Computed values

freestanding ZrO2 membrane with (101) faces and 8 cation layers, derived from the polar oIII polymorph (Pca2_1), polarization axis c, -1.5% applied biaxial strain, 1 OH⁻ bound to the positively poled surface and as many H⁺ to the negatively poled one per 36 Å² cell by r2SCAN+rVV10 (remark: not checked against measurements; sensitive to the arrangement of H; the k-mesh can miss a band edge) => electron affinity from the bulk CBM at the positive polar surface 1.87 eV, bulk-based EA of the negatively polarized surface 1.91 eV
a free-standing (011) film of 8 cation layers cut from polar orthorhombic (Pca21) HfO2, polar axis c, with 1 HCl taken up on each face per 37 Å² cell by one-shot HSE06 on r2SCAN+rVV10 orbitals and geometries (remark: not checked against measurements; it may have no barrier to the lower form; sensitive to the arrangement of H; only metastable; the k-mesh can miss a band edge) => electron affinity from the bulk CBM at the positive polar surface 1.69 eV, bulk-based EA of the negatively polarized surface 4.02 eV
freestanding Hf0.5Zr0.5O2 membrane with (101) faces and 8 cation layers, derived from the polar oIII polymorph (Pca2_1), polar axis: c, ordering: alternate Hf and Zr planes, cell area: 37 Å², adsorbed per face: 3 H2O/cell, positive-to-negative face transfer: 1 H⁺/cell by one-shot HSE06 on r2SCAN+rVV10 orbitals and geometries (remark: not checked against measurements; some molecules are loosely bound and turn easily; sensitive to the arrangement of H; the k-mesh can miss a band edge) => electron affinity from the bulk CBM at the positive polar surface 0.54 eV, bulk-based EA of the negatively polarized surface 0.96 eV
freestanding (001)-oriented rutile TiO2 (P42/mnm) film 10 cation layers thick, (2×2) cell, 4 HCl(ads)/84 Å² on each side by one-shot HSE06 on r2SCAN+rVV10 orbitals and geometries (remark: not checked against measurements; sensitive to the arrangement of H; one-shot gaps come out too wide in this compound; the k-mesh can miss a band edge) => Eea relative to the bulk conduction-band edge (mean of both sides) 4.88 eV